First-principles data

Compound & Symmetry & Functional & Remark & Sc2BC2–Zr2BC2 mixing energy (I4/mmm endmembers as reference) [meV atom⁻¹] \\
\hline
ZrSc3B2C4 & Amm2 & LAK & doubtful: it includes the strain energy of another functional's geometry & -11.38 \\